DFT-r2SCAN gives hexagonal titanium disilicide in P6222, #180 (C40 structure, (11-21)[-12-1-3] shear, all other stress components relaxed) an initial shear modulus of 124 GPa.